{"formula": "NiRu2", "sg": "Immm", "xc": "PET-OMat-S (machine-learned potential)", "lowest optical phonon at the zone centre (negative if imaginary) [cm⁻¹]": 162.0}
{"formula": "wurtzite GaAs", "sg": "P63mc", "case": "at 2 GPa", "xc": "PBE", "lowest optical phonon at the zone centre (negative if imaginary) [cm⁻¹]": 52.34}
{"formula": "SnO2", "sg": "P63mc", "case": "+1.5% biaxial strain in the (0001) plane", "xc": "PBE+D3(BJ)", "lowest optical phonon at the zone centre (negative if imaginary) [cm⁻¹]": 45.73}
{"formula": "rhombohedral InAl₃O₆", "sg": "R3̄", "xc": "SevenNet-l3i5 (machine-learned potential)", "lowest optical phonon at the zone centre (negative if imaginary) [cm⁻¹]": 124.8}
{"formula": "tetragonal Sr₃NiFe₂O₆", "sg": "P4/mmm", "xc": "SevenNet-l3i5 (machine-learned potential)", "lowest optical phonon at the zone centre (negative if imaginary) [cm⁻¹]": 72.61}
{"formula": "cubic Lu₂TiCoO₆", "sg": "Fm3̄m", "xc": "SevenNet-l3i5 (machine-learned potential)", "lowest optical phonon at the zone centre (negative if imaginary) [cm⁻¹]": -365.5}
{"formula": "tetragonal BaTiO3", "sg": "P4mm", "case": "+1.6% biaxial strain in the (100) plane", "xc": "PBE+U", "lowest optical phonon at the zone centre (negative if imaginary) [cm⁻¹]": -106.7}
{"formula": "monoclinic TaNb₃As₂Sb₂", "sg": "Cm", "xc": "MACE-MPA-0 (machine-learned potential)", "lowest optical phonon at the zone centre (negative if imaginary) [cm⁻¹]": 88.09}
{"formula": "tetragonal Fe₂Co₃Pd₃", "sg": "P4̄m2", "xc": "EAM (force field)", "lowest optical phonon at the zone centre (negative if imaginary) [cm⁻¹]": 109.8}
{"formula": "trigonal Cu₂InAlO₄", "sg": "P3̄m1", "case": "+2% equibiaxial strain in (101̄0)", "xc": "PBEsol", "lowest optical phonon at the zone centre (negative if imaginary) [cm⁻¹]": 58.05}
{"formula": "orthorhombic Cr₂MnPt₃Ni₂", "sg": "Cmmm", "xc": "PET-OMat-S (machine-learned potential)", "remark": "not the ground state", "lowest optical phonon at the zone centre (negative if imaginary) [cm⁻¹]": 94.43}
{"formula": "Y3Sc2N5", "sg": "R-3m", "xc": "PET-OMAD-S+D3(BJ) (machine-learned potential)", "lowest optical phonon at the zone centre (negative if imaginary) [cm⁻¹]": 100.2}
{"formula": "MoS₂", "case": "two-dimensional (2D) nanosheet", "xc": "LDA", "lowest optical phonon at the zone centre (negative if imaginary) [cm⁻¹]": 289.4}
{"formula": "ScNbO4", "sg": "P-4m2", "xc": "PBE", "lowest optical phonon at the zone centre (negative if imaginary) [cm⁻¹]": -148.9}
{"formula": "cubic ZrNbF₆", "sg": "Fm3̄m", "xc": "PET-OMat-S (machine-learned potential)", "lowest optical phonon at the zone centre (negative if imaginary) [cm⁻¹]": 26.95}
{"formula": "monoclinic In₄Ga₂P₃As₃", "sg": "Cm", "xc": "PET-OMat-S+D3(BJ) (machine-learned potential)", "lowest optical phonon at the zone centre (negative if imaginary) [cm⁻¹]": 39.43}